Simulation summary

| compound | symmetry | case | functional | remark | formation enthalpy [eV] |
|---|---|---|---|---|---|
| MgGeO3 | R32 | neutral vacancy on the Ge sublattice (V_Ge), 40-atom supercell, referenced to the pure elements | MACE-MPA-0 (machine-learned potential) | - | 9.7 |
| Ga3AlB2P6 | Pm | neutral P antisite on the Ga site (P_Ga) (site 3 of 3), 24-atom supercell, referenced to the pure elements | GGA-PBEsol | doubtful: it includes the strain energy of another functional's geometry | 2.0 |
| Ni2Th | Fd-3m | neutral vacancy on the Th sublattice (V_Th), supercell size: 24 atoms, chemical potential limit: Th-rich | GGA-PBEsol | - | -0.9 |
| ordered Al0.5Ga0.5P | P-4m2 | neutral P antisite on the Ga site (P_Ga), 32-atom supercell, referenced to the pure elements | PET-MAD-S 1.6 (machine-learned potential) | - | 2.4 |
| Zn5CdTe6 | P1 | neutral vacancy on the Te sublattice (V_Te) (site 5 of 6), 24-atom supercell, referenced to the pure elements | GGA-PBEsol | - | 2.7 |
| AlLiS2 | P3m1 | neutral vacancy on the Al sublattice (V_Al), 36-atom supercell, referenced to the pure elements | revPBE+D3(BJ) | doubtful: it includes the strain energy of another functional's geometry | 3.6 |
| TiAsCl | P3m1 | neutral vacancy on the Ti sublattice (V_Ti), 27-atom supercell at +1% equibiaxial strain parallel to (0001), pure elements as reservoirs | SevenNet-l3i5 (machine-learned potential) | doubtful: it includes the strain energy of another functional's geometry | 2.2 |
| ordered Hf0.5Zr0.5O2 | Pc | neutral vacancy on the O sublattice (V_O) (site 3 of 4), 24-atom supercell, referenced to the pure elements | r²SCAN | doubtful: it includes the strain energy of another functional's geometry | 6.6 |
| Al2GaInO6 | R3 | neutral vacancy on the O sublattice (V_O) (3-fold site), 40-atom supercell, referenced to the pure elements | GGA-PBEsol | - | 5.7 |
| ordered GaTe0.75Se0.25 | P3m1 | neutral Ga antisite on the Te site (Ga_Te) (site 2 of 3), 32-atom supercell, referenced to the pure elements | LAK | doubtful: it includes the strain energy of another functional's geometry | 2.0 |
| CoSbS | P213 | neutral vacancy on the Sb sublattice (V_Sb), 24-atom supercell, referenced to the pure elements | GGA-PBEsol | - | 2.9 |
| Fe4SbAs | P4mm | neutral Fe vacancy (next to 4 As, 4 Fe and 1 Sb), 24-atom cell, from the pure elements | MACE-MPA-0 (machine-learned potential) | - | -0.2 |
| SnSi6Ge7 | Cm | neutral Li interstitial (Li_i), 42-atom supercell, referenced to the pure elements | PET-OMat-S (machine-learned potential) | - | -0.1 |
| ordered Sn0.5Si0.5O2 | Cmmm | neutral vacancy on the O sublattice (V_O) (next to 1 Si and 2 Sn), in-plane biaxial strain of +1.5%, (001)-oriented ({001} in the tetragonal setting), supercell size 24 atoms, elemental reference states | GGA-PBEsol | - | 3.7 |
| In3AlP4 | P-4m2 | neutral O interstitial, 32-atom cell, from the pure elements | GGA-PBEsol | doubtful | -2.2 |
| AgMo3 | P2/m | neutral N interstitial (N_i), supercell size: 24 atoms, chemical potential limit: Mo-rich | LDA | doubtful: it includes the strain energy of another functional's geometry | -1.5 |